Calculated properties

gas-phase DI channel e⁻ + CF$_{3}$CH$_{2}$OCF$_{2}$CHF$_{2}$ → 2e⁻ + CHF$_{2}$CFOCH$_{2}$CF$_{3}$⁺ + F, parent molecule: 1,1,2,2-tetrafluoroethyl 2,2,2-trifluoroethyl ether | PBE0-D3(BJ)//ωB97X-D3(BJ) | thermochemical onset at 0 K 12.68 eV
the gas-phase dissociative ionization e⁻ + RhClBr → RhCl + Br⁺ + 2 e⁻ | ωB97M-V//ωB97X-D3(BJ) (remark: not checked against measurements) | thermochemical onset at 0 K 14.16 eV
gas-phase DEA channel Si(NH$_{2}$)$_{4}$ + e⁻ → Si(NH$_{2}$)$_{3}$⁻ + NH$_{2}$ | r2SCAN-D4//ωB97X-D3(BJ) (remark: not checked against measurements) | thermochemical onset at 0 K 3.98 eV
electron-impact ion-pair formation from gas-phase SeOBr$_{2}$ giving SeOBr⁺ and Br⁻ | PBE0-D3(BJ)//ωB97X-D3(BJ) (remark: not checked against measurements) | thermochemical onset at 0 K 7.90 eV
gas-phase dissociative ionization e⁻ + SiH3(OPh) → SiH3 + OPh⁺ + 2 e⁻ | ωB97M-V//ωB97X-D3(BJ) (remark: not checked against measurements) | thermochemical onset at 0 K 12.52 eV
gas-phase ion-pair formation e⁻ + IMe → C4H5N2⁻ (SMILES C[N+]1=[C-][N]C=C1) + CH3⁺ + e⁻, parent molecule: 1,3-dimethylimidazol-2-ylidene | B2GP-PLYP-D3(BJ)//ωB97X-D3(BJ) (remark: not checked against measurements) | thermochemical onset at 0 K 11.22 eV
gas-phase DEA channel Ir(SiH$_{3}$)(CO)$_{2}$ + e⁻ → Ir(SiH$_{3}$)(CO)⁻ + CO | ωB97M-V//ωB97X-D3(BJ) (remark: not checked against measurements; includes a large, rough spin-orbit shift) | thermochemical onset at 0 K -0.24 eV
gas-phase dissociative electron attachment e⁻ + HCOOMe → CH3OCO + H⁻, parent molecule: methyl formate | r2SCAN-D4//ωB97X-D3(BJ) (remark: not checked against measurements) | thermochemical onset at 0 K 3.36 eV
gas-phase dissociative ionization e⁻ + SiMe3(NEtMe) → SiMe2(NEtMe) + CH3⁺ + 2 e⁻ | B2GP-PLYP-D3(BJ)//ωB97X-D3(BJ) (remark: not checked against measurements) | thermochemical onset at 0 K 13.54 eV
gas-phase dissociative ionization e⁻ + BMe2(NCO) → BMe2 + NCO⁺ + 2 e⁻ | CCSD(T)//ωB97X-D3(BJ) (remark: not checked against measurements) | thermochemical onset at 0 K 17.54 eV
the gas-phase dissociative ionization e⁻ + PtMe → Pt⁺ + CH3 + 2 e⁻ | CCSD(T)//ωB97X-D3(BJ) (remark: not checked against measurements) | thermochemical onset at 0 K 11.83 eV
the gas-phase dissociative electron attachment e⁻ + WF4Cl → WF4 + Cl⁻ | CCSD(T)//ωB97X-D3(BJ) (remark: not checked against measurements) | thermochemical onset at 0 K -0.40 eV
gas-phase dissociative attachment (e + TaF$_{3}$(NH$_{2}$) → NH$_{2}$⁻ + TaF$_{3}$) | B2GP-PLYP-D3(BJ)//ωB97X-D3(BJ) (remark: not checked against measurements) | thermochemical onset at 0 K 3.07 eV
gas-phase dissociative electron attachment e⁻ + Se(vinyl)2 → Se(vinyl)⁻ + C2H3 | CCSD(T)//ωB97X-D3(BJ) (remark: not checked against measurements) | thermochemical onset at 0 K 0.95 eV
electron-impact ion-pair formation from gas-phase IrO$_{2}$Br giving IrOBr⁺ and O⁻ | ωB97M-V//ωB97X-D3(BJ) (remark: not checked against measurements; unsure, as CCSD(T) disagrees) | thermochemical onset at 0 K 13.06 eV
gas-phase dissociative ionization e⁻ + SiMe3(CH2Ph) → SiMe3⁺ + CH2Ph + 2 e⁻ | r2SCAN-D4//ωB97X-D3(BJ) (remark: not checked against measurements) | thermochemical onset at 0 K 9.39 eV
the gas-phase dissociative ionization e⁻ + InMe2(nPr) → InMe(nPr) + CH3⁺ + 2 e⁻ | PBE0-D3(BJ)//ωB97X-D3(BJ) (remark: not checked against measurements) | thermochemical onset at 0 K 12.58 eV
gas-phase ion-pair formation e⁻ + triaz → (CH3)2CHNNNC(CH3)2⁺ + H⁻ + e⁻, parent molecule: the neutral radical of the 1,3-diisopropyltriazenido ligand | r2SCAN-D4//ωB97X-D3(BJ) (remark: not checked against measurements) | thermochemical onset at 0 K 8.52 eV
the gas-phase dissociative electron attachment e⁻ + HfF3(NMe2) → HfF3⁻ + NMe2 | r2SCAN-D4//ωB97X-D3(BJ) (remark: not checked against measurements) | thermochemical onset at 0 K 2.88 eV
the gas-phase dissociative electron attachment e⁻ + ScH(NHMe)2 → ScH(NHMe)⁻ + NHMe | r2SCAN-D4//ωB97X-D3(BJ) (remark: not checked against measurements) | thermochemical onset at 0 K 3.25 eV
gas-phase dissociative electron attachment e⁻ + AlMe(SH) → Al(SH)⁻ + CH3 | CCSD(T)//ωB97X-D3(BJ) (remark: not checked against measurements) | thermochemical onset at 0 K 1.35 eV
ion-pair production in the gas phase (e + IrH(CO) → CO⁺ + IrH⁻ + e) | CCSD(T)//ωB97X-D3(BJ) (remark: not checked against measurements) | thermochemical onset at 0 K 15.03 eV
reaction Mo(O)HCl(g) + e⁻ → MoOCl(g) + H⁻(g) | ωB97M-V//ωB97X-D3(BJ) (remark: not checked against measurements) | thermochemical onset at 0 K 2.18 eV
reaction TaBr$_{4}$(g) + e⁻ → TaBr$_{3}$(g) + Br⁻(g) | ωB97M-V//ωB97X-D3(BJ) (remark: not checked against measurements; a ground state's spin is unsure) | thermochemical onset at 0 K 0.49 eV